First-principles data

r²SCAN predicts that Fe substituting for Mn in MoMnInC (P-3m1) (1 in 8) has an a-axis length of 3.070 Å, a c lattice constant of 13.45 Å, a mean dopant–neighbour distance over the 3 closest atoms of 2.002 Å and a change in average atomic volume of -0.091 %. r²SCAN gives Si-site Ge (site 4 of 4) in IrPt2PdSi4 (Pm) (Ge doping level: 25%) an a-axis length of 5.566 Å, a lattice parameter b of 3.585 Å, a c lattice constant of 6.065 Å, a mean dopant–neighbour distance over the 8 closest atoms of 2.632 Å and a change in average atomic volume of 2.348 %. r²SCAN gives AgInGa4Te8 (C2) an a-axis length of 8.736 Å, a lattice parameter b of 11.89 Å, a c lattice constant of 8.742 Å and a β angle of the conventional unit cell of 90.25 degrees. r²SCAN predicts that Ag substituting for Ta in KTaO3 (Pm-3m) (25% Ag) has an a-axis length of 4.003 Å, a mean dopant–neighbour distance over the 6 closest atoms of 2.060 Å and a change in average atomic volume of 0.981 %. r²SCAN predicts that Al-site Cd in Heusler TiCu2Al (1 in every 8 substituted) has an a-axis length of 6.002 Å, a mean dopant–neighbour distance over the 8 closest atoms of 2.669 Å and a change in average atomic volume of 1.054 %. r²SCAN predicts that SrIrRh2Ga4 (R-3m) has an a-axis length of 4.208 Å and a c lattice constant of 27.95 Å. r²SCAN gives Ti4SnC2P (P-6m2) an a-axis length of 3.178 Å, a c lattice constant of 12.57 Å, a calculated density of 5.515 g/cm³, a mean NN distance of 2.295 Å and a shortest interatomic contact of 2.135 Å. r²SCAN gives ScTi2InC (P4/mmm) an a-axis length of 4.263 Å and a c lattice constant of 4.470 Å.